| formula | symmetry | system | functional | remark | result |
|---|---|---|---|---|---|
| zinc metaborate | C2/c, monoclinic | - | DFT-PBEsol | doubtful: two programs disagree under PBEsol | bulk modulus K 121 GPa |
| Mg2Hf2AsP3 | Pm, monoclinic | at a pressure of 3 GPa | MN12-L | - | electronic density of states near the Fermi level (within about 0.2 eV) 0.118 states/eV per atom |